First-principles data

Q: What does rev-vdW-DF2 give for (CH<sub>3</sub>)<sub>3</sub>CNH<sub>2</sub> adsorbed on the Mo(321) surface (remark: this method missed its lab check on binding energies)?
A: The G<sub>ads</sub> (harmonic), 10 Pa, 200 °C is -0.22 eV, the G<sub>ads</sub> (harmonic), 10 Pa, 300 °C is 0.04 eV and the G<sub>ads</sub> (harmonic), 10 Pa, 400 °C is 0.31 eV.

Q: What does optB88-vdW//rev-vdW-DF2 give for the reaction Ru(cymene)(chd)* + O* → Ru(cyclo[CH2CHCHCHCHCH])(cymene)* + OH* on Ru(0001) (chd: 1,3-cyclohexadiene, cymene: p-cymene) (remark: this method puts whole depositions too far uphill)?
A: The energy change of the surface reaction, each species adsorbed on its own is -1.59 eV.

Task: estimate the HSE06 on r²SCAN geometries result for an O atom (bonded to 1 Ga and 2 Zn; 3.68 Å from the defect) at an O vacancy holding one H (charge -1; as H on metal; the missing O was bonded to 2 Ga and 1 Zn; nearest metals In at 1.8 Å, Zn at 2.1 Å, Ga at 2.7 Å, In at 3.0 Å and Ga at 3.1 Å) in a-InGaZnO (In:Ga:Zn = 1:1:2) (remark: such values missed their lab check; a learned potential made the glass; it may ionize in a larger cell; metals trap two of the electrons, and in HSE06 such forms are almost never as stable as charge +1).
Answer: C_Q(¹⁷O) 6.12 MHz

Task: estimate the r²SCAN + SOC + Boltzmann transport with a constant mean free path result for ZrCo<sub>3</sub>B<sub>2</sub> in R-3m (geometry optimized at the r²SCAN level) (remark: the same calculation in r2SCAN missed its lab check; so anisotropic that a polycrystal's value can lie far from the mean).
Answer: apparent carrier concentration from the magnitude of the mean Hall coefficient at 295 K 4.36 ×10²² cm⁻³ and μ<sub>H</sub>/λ at 295 K (mean free path λ in nm) 0.823 cm²/(V s)

Q: What does optB88-vdW//r²SCAN+rVV10 give for the reaction Ru(C6H6)(chd) → Ru(chd)* + C6H6* (Ru(C6H6)(chd) = (benzene)(1,3-cyclohexadiene)ruthenium) on Co (0001), bare (simulation cell cross-section 0.84 nm²) (remark: r2SCAN+rVV10 missed its lab check on barriers; a higher saddle may lie on the way; crowded by its periodic images; the adsorbed molecule has a nearly broken bond; the saddle may be that of another motion)?
A: The activation barrier relative to the adsorbed state is 0.47 eV.

Q: What does r²SCAN give for a Zn atom (bonded to 4 O; 3.22 Å from the defect) at an O vacancy (charge 0; the missing O was bonded to 2 In and 1 Ga; nearest metals Ga at 1.5 Å, In at 1.8 Å, In at 2.4 Å, Zn at 3.2 Å and Zn at 3.2 Å) in InGaZnO<sub>4</sub> quenched into the amorphous state at 3 K ps⁻¹ (remark: not checked against measurements; a learned potential made the glass; with the core hole its sign may differ)?
A: The initial-state Zn 1s core-level binding energy shift relative to the Zn average in the defect-free film is 0.27 eV and the initial-state ΔBE(Zn 1s) vs. the same atom without the defect is 0.02 eV.

Task: estimate the ωB97M-V//r²SCAN+rVV10 result for the reaction O-H* + AlEt3 → O-AlEt2* + C2H6 (first ligand exchange) on hydroxylated monoclinic HfO2(-111), with 2.3 terminal OH and 2.3 bridging OH per nm² (1.31 nm² cell) (remark: not checked against measurements; other bonds change too).
Answer: energy of reaction between isolated reactants and isolated products -3.18 eV and ΔE<sub>rxn</sub> from the separated reactants to the adsorbed products, prior to desorption -2.66 eV

Q: What does ωB97X-D3(BJ) give for gaseous V(SiH3)Cl3 (name: trichloro(silyl)vanadium)?
A: The largest Cl–V–Si bond angle is 95 degrees.

Task: estimate the r²SCAN+rVV10 result for AlMe3 adsorbed on amorphous Al2O3 with 7.2 F per nm² (0.90 intact molecules per nm²) (remark: partly dissociated, with a bond stretched by over 18%; one small patch, and a learned potential made the glass; the surface is metastable, as it has a lower form; at best metastable, as a reacted form is lower in r2SCAN+rVV10; a bond of the surface opens).
Answer: adsorbate net charge from Bader analysis 0.13 e and adsorption-induced change in vacuum level, ΔE<sub>vac</sub> -0.80 eV

Task: estimate the LAK + Boltzmann transport with a constant mean free path result for Zr5Sb3P in P63/mcm (r2SCAN structure) (remark: not checked against measurements).
Answer: transverse orbital magnetoresistance Δρ/ρ at Bλ = 100 T nm (averaged over three axes) 3.8 %, transverse orbital magnetoresistance Δρ/ρ at Bλ = 1000 T nm (averaged over three axes) 91 %, orbital magnetoresistance with field parallel to current (average of three axes, B times mean free path = 100 T nm) 2.3 % and orbital magnetoresistance with field parallel to current (average of three axes, B times mean free path = 1000 T nm) 35 %

Q: What does GGA-PBEsol give for Pca2₁ ZrO<sub>2</sub> with 3.12% Mg on cation sites, compensated by vacancies on 1.56% of O sites (ε<sub>biax</sub> = +3%, (111) film, one Zr<sub>31</sub>MgO<sub>63</sub> SQS, monodomain, axes: 1 long, 3 along P (P = 0 in fluorite)) (remark: not checked against measurements; the polar phase is strongly distorted)?
A: The elastic tensor component C<sub>44</sub> is 57 GPa, the elastic tensor component C<sub>55</sub> is 31 GPa and the elastic tensor component C<sub>66</sub> is 36 GPa.

Task: estimate the ωB97X-D3(BJ) result for gaseous MnBr(CO)4⁻ (doublet, anion of: bromotetracarbonylmanganese).
Answer: stockholder (Hirshfeld) charge on Mn -0.11 e, stockholder (Hirshfeld) charge on Br -0.39 e, lowest Hirshfeld charge on any carbonyl ligand -0.17 e, most positive Hirshfeld fragment charge of any coordinated CO -0.09 e, Mn Hirshfeld spin population 0.73 and Br Hirshfeld spin population 0.06

Q: What does r²SCAN+rVV10 give for Sn adsorbed on free-standing single-layer h-BN (remark: not checked against measurements)?
A: The E<sub>f</sub> (q = 0) vs. α-Sn is 2.90 eV.

Task: estimate the LAK on r²SCAN geometries result for an O atom (bonded to 2 Ga and 1 Zn at 1.81 to 1.99 Å) (the 2nd highest in coupling of 3 such) in amorphous Ga-Zn-O with Ga:Zn = 2:1 (quenched structure 1, no defects) (remark: such values missed their lab check; a learned potential made the glass).
Answer: C_Q(¹⁷O) 4.98 MHz

Q: What does r²SCAN+rVV10 give for SiMe3(NMe2) adsorbed on α-cristobalite SiO2(101) with 4.9 F per nm² (coverage 0.61 per nm², intact)?
A: The shortest bond from adsorbate N to surface Si is 2.07 Å, the maximum adsorption-induced Si–N bond length change is 0.120 Å, the maximum adsorption-induced C–N bond length change is 0.043 Å and the maximum adsorption-induced Si–C bond length change is -0.019 Å.

Q: What does GGA-PBEsol give for Si vacancy in Pt2Si in I4/mmm (remark: the same calculation in r2SCAN missed its lab check on diffusion in compounds)?
A: The effective formation energy at 300 °C and exact stoichiometry is 1.29 eV.

Q: What does GGA-PBEsol give for the band of the Ge-Si stretch of SiH3 bonded to Ge (mixed with the motion of the slab's own bonds; one mode per cell) at the reacting site after the step SiH4(g) → SiH3* + H* (at two bonded surface atoms (bare Ge and bare Ge)) on H/Si(110) (H-capped everywhere but the reacting site) (supercell cross-section 1.3 nm²) (remark: the product may have lower forms)?
A: The ⟨d⟩ of the stretching bonds is 2.386 Å.

Task: estimate the transition-state theory on rev-vdW-DF2//r²SCAN+rVV10 result for the reaction [C4H7O2]* + Hf(NMe2)4 → NMe2* + [C4H7O2]Hf(NMe2)3 (Hf(NMe2)4 = tetrakis(dimethylamido)hafnium) at a full inhibitor layer of butanoic acid (bound by nPrCOOH + NH2* → C4H7O2* + NH3; 4.3 per nm²) on non-crystalline Si<sub>3</sub>N<sub>4</sub> with 4.3 surface NH<sub>2</sub> and 4.3 surface NH per square nanometer (supercell area 1.16 nm², p<sub>gas</sub> = 10 Pa) (remark: not checked against measurements; from a constrained structure, not a true saddle; its edge-sharing tetrahedra may be unusually reactive; one patch of a glass that a learned potential made; the final products' energy is unknown; the slab has a lower form; with estimated vibrations).
Answer: common logarithm of the net per-site reaction rate in s⁻¹ at 150 °C, competition from other reactions ignored -58.9, common logarithm of the net per-site reaction rate in s⁻¹ at 250 °C, competition from other reactions ignored -49.0 and common logarithm of the net per-site reaction rate in s⁻¹ at 350 °C, competition from other reactions ignored -42.2

Q: What does transition-state theory on rev-vdW-DF2//r²SCAN+rVV10 give for (cyclopentadienyl)tris(dimethylamido)hafnium adsorbed on a full inhibitor layer of butyl(dimethylamino)dimethylsilane (bound by SiMe2(nBu)(NMe2) → SiC8H20N* + ½ H2; 1.3 per nm²), less one molecule per cell, on Cu (111), bare (supercell area 1.48 nm², p<sub>gas</sub> = 10 Pa) (remark: not checked against measurements; with estimated vibrations)?
A: The log10 of the equilibrium fractional coverage by the intact molecule at 250 °C, ignoring reactions is -5.9.

Q: What does HSE06 on r²SCAN geometries give for an O atom (bonded to 1 In, 1 Ga and 2 Zn; 3.74 Å from the defect) at interstitial H (charge -1; as a hydroxyl; nearest metals Ga at 2.5 Å, In at 2.5 Å, In at 2.6 Å, In at 2.7 Å and Zn at 2.8 Å) in amorphous In-Ga-Zn oxide (In:Ga:Zn = 1:1:4) (remark: such values missed their lab check; a learned potential made the glass; it may ionize in a larger cell; metals trap two of the electrons, and in HSE06 such forms are almost never as stable as charge +1; includes a lasting rearrangement of the glass; the sign means little, as η is near 1)?
A: The C_Q(¹⁷O) is 3.04 MHz.

Q: What does DLPNO-CCSD(T)/CBS//B3LYP-D4 plus ωB97M-V/SMD solvation give for the aqueous cleavage of the Si-N bond of Si(NH2)(OH)2-NHSiH3 (a cluster model of silicon nitride) by HF (3 further explicit waters, etchant at 1 mol/L, associative path) (remark: this method missed its lab check; in ωB97M-V/SMD it lies below a neighboring minimum, so is no barrier from that side)?
A: The Gibbs free energy of the second transition state (H transfer) relative to the separated reactants at 25 °C is 16.9 kJ/mol and the relative free energy of TS3 (2 H transfers, 25 °C, isolated reactants = 0) is 19.6 kJ/mol.

Task: estimate the HSE06 on r²SCAN geometries result for the intrinsic stacking fault on (111) in Ge in Fd-3m (under 3% tensile strain along the plane's normal, counting the work against that constant stress) (remark: not checked against measurements; the cell has little or no gap).
Answer: planar fault energy 56.6 mJ/m²

Q: What does CCSD(T)//ωB97X-D3(BJ) give for gaseous RuH(CO)3 (name: tricarbonylhydridoruthenium) (remark: not checked against measurements)?
A: The VIE is 8.92 eV, the adiabatic IE is 7.17 eV, the vertical electron affinity EA_v is 2.00 eV, the adiabatic EA is 2.36 eV and the negative-ion vertical detachment energy is 3.19 eV.

Task: estimate the RPBE//rev-vdW-DF2 result for CH<sub>3</sub>NCNCH<sub>3</sub> on the Si-terminated (111) surface of CoSi<sub>2</sub> (remark: the same calculation in rev-vdW-DF2 missed its lab check).
Answer: adsorbate binding energy (negative = attractive) -1.29 eV and E<sub>form</sub> (ref. CH<sub>4</sub>(g), NH<sub>3</sub>(g), H<sub>2</sub>(g)) 4.42 eV

Task: estimate the r²SCAN result for the •Si≡Si3 defect near the HfO<sub>2</sub>/Si(001) interface (0.6 Å into the Si from interface 1, the upper (001) face of Si against HfO2, total charge 0, reaction: Si• + H2O → Si-OH + H) (remark: one path at one site in one model; the released atom ends up bonded, not free; an end point may not be fully relaxed; more than one step, with one saddle converged; not checked against measurements).
Answer: relative energy of the transition state (zero: separated neutral dangling bond and H<sub>2</sub>O gas molecule) 1.21 eV

Task: estimate the rev-vdW-DF2 result for the reaction Rh(EtCp)(chd)* → Rh(cyclo[C(CHCH3)CHCHCHCH])(chd)* + H* on Rh(111) precovered with 10.2 H per nm² (1.57 nm² cell, chd: 1,3-cyclohexadiene) (remark: this method missed its lab check on clean surfaces' barriers; any barrier to entering the layer is left out).
Answer: energy of the activated complex relative to the reactant in the gas phase -0.93 eV

Q: What does r²SCAN give for an Ag-on-Ga substitution in β-gallium oxide in C2/m (gallium site having 6 oxygen neighbours, mean distance 2.00 Å, excess of spin-up over spin-down worth 2 μB at charge 0 and 1 μB at charge -1) (remark: such barriers missed their lab check, and real ones can be far lower)?
A: The Marcus barrier for electron capture in charge state 0 is 0.04 eV.

Q: What does HSE06 (relaxed in HSE06) give for one H atom captured in an O vacancy in a-InGaZnO_x (In:Ga:Zn = 2:1:2) (averaged across sites) (remark: a learned potential made the glass; not checked against measurements; the RPA puts such levels lower in energy; leaves out sites that trap nothing, so probably too deep for the whole film; some of its traps are shallow in r2SCAN, and may ionise in a larger cell)?
A: The transition level (+1/-1) below E<sub>c</sub> is -0.78 eV and the thermodynamic transition level ε(+1/-1) measured downwards from the CBM, after any downhill hop in each charge state is -0.92 eV.

Task: estimate the r²SCAN-D4//PBE0-D3(BJ) result for the gas-phase reaction Ta(OH) → Ta + OH (remark: not checked against measurements; spin-orbit coupling is treated only roughly).
Answer: DH_298 (bond dissociation enthalpy) 453.8 kJ/mol

Task: estimate the r²SCAN+rVV10 result for an m-ZrO<sub>2</sub> (110) slab in vacuum (P21/c, 16 cation layers) (bare surfaces) (remark: not checked against measurements).
Answer: E<sub>surf</sub> (mean of both faces) 1.72 J m⁻², energy above the bulk monoclinic (P21/c) polymorph 257.9 meV per cation and absolute vacuum-level difference between the two surfaces 0.00 eV

Q: What does RPBE give for Ga at the Cu(111)/Ru(0001) coincidence interface (area per solute 0.72 nm², surface cell ratio 13:12, relative rotation 16.1°, residual Ru strain -2.7% / -2.7%) (remark: the same calculation in r2SCAN missed its lab check; an idealized interface, with no sites tried inside the Ru; the conductor would break within itself first)?
A: The solute-induced change in the work of separation per solute atom in the Rice-Wang model, solute on the Ru side after fracture (negative = embrittling) is -0.02 eV.

Q: What does HISS + transition-state theory with a kT/h prefactor give for silicon dangling bond backed by one germanium, one oxygen and one silicon atom near the interface of HfO<sub>2</sub>/SiO<sub>2</sub> on Si<sub>0.75</sub>Ge<sub>0.25</sub>(001) strained to the silicon lattice (0.6 Å into the Si0.75Ge0.25 from interface 1, the upper (001) face of Si0.75Ge0.25 against SiO2, total charge 0, reaction: Si-H + HCl → Si-Cl + H2) (remark: one path at one site in one model; not checked against measurements)?
A: The decadic logarithm of the forward rate constant in 1/s, corrected for zero-point energy, at 125 °C is -21.4, the decadic logarithm of the forward rate constant in 1/s, corrected for zero-point energy, at 400 °C is -7.1, the log10 of the reverse-reaction rate per second with zero-point vibrational energy correction, 125 °C is -15.4 and the log10 of the reverse-reaction rate per second with zero-point vibrational energy correction, 400 °C is -3.6.